Simulation summary

[EAM (force field)] FeCo6Pt7 (space group P4/mmm), -1.5% biaxial strain in the (001) plane: E(ε) − E(0) = 3.151 meV atom⁻¹, mean in-plane stress σ_∥ (positive = tensile) = -2.688 GPa
[LDA] YAl3O6 (space group R3), -3.6% uniaxial strain along [0001]: E(ε) − E(0) = 11.51 meV atom⁻¹, tension-positive uniaxial stress = -11.06 GPa
[PET-OMAD-S+D3(BJ) (machine-learned potential)] BiF3 (space group Pnma), +2% biaxial strain in the (001) plane, other dimensions held: E(ε) − E(0) = 6.876 meV atom⁻¹, mean in-plane stress σ_∥ (positive = tensile) = 3.712 GPa
[LDA] AlBN2 (space group R3m), -0.5% biaxial strain in the (0001) plane: E(ε) − E(0) = 0.803 meV atom⁻¹, mean in-plane stress σ_∥ (positive = tensile) = -3.079 GPa
[CHGNet 0.3.0 (machine-learned potential)] LiMg6GaO8 (space group P4/mmm), +2% uniaxial strain along [110]: E(ε) − E(0) = 2.159 meV atom⁻¹, tension-positive uniaxial stress = 3.643 GPa
[Tersoff (force field)] GeSi3 (space group P3m1), -3% biaxial strain in the (0001) plane: E(ε) − E(0) = 25.05 meV atom⁻¹, mean in-plane stress σ_∥ (positive = tensile) = -6.692 GPa
[SevenNet-l3i5 (machine-learned potential)] Al3PAs2 (space group P3m1), +0.5% biaxial strain in the (0001) plane: E(ε) − E(0) = 0.536 meV atom⁻¹, mean in-plane stress σ_∥ (positive = tensile) = 0.758 GPa
[PET-OMAD-S (machine-learned potential)] Ni3Au2Cd3 (space group Pmmm), +1.6% biaxial strain in the (001) plane, other dimensions held: E(ε) − E(0) = 6.928 meV atom⁻¹, mean in-plane stress σ_∥ (positive = tensile) = 4.372 GPa
[PBEsol] Sb2SeTe2, 2D sheet, +0.75% uniaxial strain along a shortest lattice vector: E(ε) − E(0) = 0.286 meV atom⁻¹, in-plane uniaxial stress (+ tensile, − compressive) = 0.438 N/m
[SevenNet-0 (machine-learned potential)] BaCaF2Cl2 (space group P4mm), -1.6% uniaxial strain along [001]: E(ε) − E(0) = 0.641 meV atom⁻¹, tension-positive uniaxial stress = -0.616 GPa
[PBEsol] cesium cadmium bromide (space group P63/mmc), +3.6% shear strain between [11-20] and [1-100]: E(ε) − E(0) = 1.171 meV atom⁻¹, shearing stress (τ) = 0.306 GPa
[PET-OMat-S (machine-learned potential)] Cd4SiS6 (space group Cc), +3% shear strain between [010] and [001]: E(ε) − E(0) = 1.292 meV atom⁻¹, shearing stress (τ) = 0.558 GPa
[SevenNet-l3i5 (machine-learned potential)] Ba3Si6N4O9 (space group P3), +3% biaxial strain in the (0001) plane: E(ε) − E(0) = 15.96 meV atom⁻¹, mean in-plane stress σ_∥ (positive = tensile) = 5.772 GPa
[revPBE] Na2ZnGe (space group Cmcm), +2.4% shear strain between [010] and [100]: E(ε) − E(0) = 0.444 meV atom⁻¹, shearing stress (τ) = 0.260 GPa
[PBEsol] Sr2BN2Br (space group R-3m), -3% biaxial strain in the (0001) plane, other dimensions held: E(ε) − E(0) = 15.93 meV atom⁻¹, mean in-plane stress σ_∥ (positive = tensile) = -4.160 GPa
[PBEsol] Mg2SnSiO6 (space group R3), -1.5% uniaxial strain along [0001]: E(ε) − E(0) = 1.808 meV atom⁻¹, tension-positive uniaxial stress = -3.548 GPa
[MACE-MPA-0 (machine-learned potential)] PdAuSn8 (space group C222), -0.8% uniaxial strain along [010]: E(ε) − E(0) = 0.212 meV atom⁻¹, tension-positive uniaxial stress = -0.337 GPa
[PBE] TlCl (space group Fm-3m), +0.75% shear strain between [110] and [001]: E(ε) − E(0) = 0.059 meV atom⁻¹, shearing stress (τ) = 0.031 GPa
[PET-OMAD-S+D3(BJ) (machine-learned potential)] Ga5P2As3 (space group I-4m2), -0.5% uniaxial strain along [100]: E(ε) − E(0) = 0.159 meV atom⁻¹, tension-positive uniaxial stress = -0.515 GPa
[r2SCAN] AlN (space group F-43m), +2% uniaxial strain along [001], other dimensions held: E(ε) − E(0) = 3.994 meV atom⁻¹, tension-positive uniaxial stress = 6.114 GPa
[EAM (force field)] AuCuAl4 (space group I422), +2% uniaxial strain along [001], other dimensions held: E(ε) − E(0) = 2.053 meV atom⁻¹, tension-positive uniaxial stress = 1.896 GPa
[PET-OMat-S (machine-learned potential)] YGaAlN3 (space group Cm), +1.5% shear strain between [001] and [100]: E(ε) − E(0) = 0.781 meV atom⁻¹, shearing stress (τ) = 1.291 GPa
[PBEsol] Zn4SnSiO8 (space group F-43m), +1.2% shear strain between [110] and [001]: E(ε) − E(0) = 0.301 meV atom⁻¹, shearing stress (τ) = 0.778 GPa
[PBEsol] In2Ga4As5Sb (space group P3m1), +2% uniaxial strain along [11-20], other dimensions held: E(ε) − E(0) = 3.118 meV atom⁻¹, tension-positive uniaxial stress = 2.043 GPa
[MACE-MPA-0 (machine-learned potential)] corundum (alumina), -2.4% biaxial strain in the (0001) plane: E(ε) − E(0) = 18.12 meV atom⁻¹, mean in-plane stress σ_∥ (positive = tensile) = -14.44 GPa
[PET-OMat-S (machine-learned potential)] TiRu3O8 (space group Immm), -0.8% biaxial strain in the (001) plane: E(ε) − E(0) = 2.386 meV atom⁻¹, mean in-plane stress σ_∥ (positive = tensile) = -4.567 GPa
[SevenNet-l3i5 (machine-learned potential)] fcc cobalt, +0.5% uniaxial strain along [111]: E(ε) − E(0) = 0.215 meV atom⁻¹, tension-positive uniaxial stress = 1.272 GPa
[PET-OMAD-S (machine-learned potential)] SnSi5C4Ge2 (space group P3m1), +1.5% biaxial strain in the (10-10) plane, other dimensions held: E(ε) − E(0) = 6.447 meV atom⁻¹, mean in-plane stress σ_∥ (positive = tensile) = 4.458 GPa
[GFN1-xTB (tight binding)] GaIn3N4 (space group P3m1), +1.8% shear strain between [11-20] and [0001]: E(ε) − E(0) = 0.442 meV atom⁻¹, shearing stress (τ) = 0.481 GPa
[MACE-MPA-0 (machine-learned potential)] InGaNSb (space group R3m), +2.4% biaxial strain in the (0001) plane, other dimensions held: E(ε) − E(0) = 9.187 meV atom⁻¹, mean in-plane stress σ_∥ (positive = tensile) = 2.649 GPa
[MACE-MPA-0 (machine-learned potential)] Sn4S3Se (space group Cmmm), +2.25% biaxial strain in the (001) plane, other dimensions held: E(ε) − E(0) = 9.447 meV atom⁻¹, mean in-plane stress σ_∥ (positive = tensile) = 2.487 GPa
[MACE-MPA-0 (machine-learned potential)] SmCo2Ge2 (space group I4/mmm), -0.8% biaxial strain in the (001) plane: E(ε) − E(0) = 1.070 meV atom⁻¹, mean in-plane stress σ_∥ (positive = tensile) = -1.310 GPa